Simulation summary

* iron(II) selenate in Pmn2<sub>1</sub>: HSE12s (remark: not the ground state) max. atomic spin moment m<sub>s</sub> 3.759 Bohr magnetons
* ScVCr<sub>2</sub>O<sub>6</sub> in R3: vdW-DF2 max. atomic spin moment m<sub>s</sub> 2.670 Bohr magnetons
* KSr<sub>2</sub>RuO<sub>5</sub> in Immm, (100) surface plane, 7.7 Å film: HSE06 hybrid DFT (remark: not the ground state) max. atomic spin moment m<sub>s</sub> 1.760 Bohr magnetons
* Ga<sub>2</sub>AlPAs<sub>2</sub> in P3m1, neutral vacant Ga site (site 1 of 4), 48-atom cell: DFT (PBEsol) max. atomic spin moment m<sub>s</sub> 0.240 Bohr magnetons